ZrNb₂W(210) slab (Fm3̄m) | GGA-PBEsol | work function 3.91 eV
Sc₆Au₅(001) slab (Immm) | r²SCAN | work function 3.05 eV
SnGeB₆(010) slab (Imma) | r²SCAN | work function 3.86 eV
alpha-Ta₂C(011̄3) slab (P3̄m1) | r²SCAN | work function 4.07 eV
TiPdPb(100) slab (Pnma) | GGA-PBEsol | work function 4.32 eV
GeMo₂O₆(110) slab (P4₂/mnm) | r2SCAN+rVV10 | work function 5.74 eV
HfTi₂Nb₄(022̄7) slab (R3̄m) | r²SCAN | work function 3.45 eV
TiRu₂O₆(110) slab (P4₂/mnm) | r²SCAN | work function 5.65 eV
CaHf₃B₈(0001) slab (P6/mmm) | DFT-LDA | work function 2.97 eV
Co2P (Pnma), (101) surface | r²SCAN | work function 4.70 eV
Na₄ScAs(110) slab (I4/mmm) | r²SCAN | work function 2.89 eV
Lu₂AsTe(101̄0) slab (P6₃/mmc) | r2SCAN+rVV10 | work function 3.49 eV
ScZn3 (Pm-3m), (221) surface | r²SCAN | work function 3.79 eV
TaSe3 (P21/m), (10-2) surface | r2SCAN+rVV10 | work function 5.42 eV
Sr₂CaGa₈(103) slab (Immm) | r²SCAN | work function 3.10 eV
Rh₅Si₃(041) slab (Pbam) | r²SCAN | work function 4.88 eV
TaNb2HO3 (P4/mmm), (102) surface | r²SCAN | work function 4.00 eV
Pd₅GaAs(113) slab (P4/mmm) | r²SCAN | work function 4.85 eV
LiCo₂Ga₃(011̄2) slab (P3̄m1) | r²SCAN | work function 4.18 eV
ZnAl₆Si₂(100) slab (C2/m) | r2SCAN+rVV10 | work function 4.14 eV
hexagonal TaSi₂(112̄0) slab | r²SCAN | work function 4.29 eV; vs observed: TaSi2 (P6222): work function = 4.71 eV (298 K)
Ca₂InS₃(0001) slab (P3̄m1) | r2SCAN+rVV10 | work function 4.60 eV
Sr₂Ca₃Si₅(010) slab (Cmcm) | r²SCAN | work function 1.76 eV
CoNiBe₂(112) slab (P4/mmm), spin-paired calculation | r²SCAN | work function 4.61 eV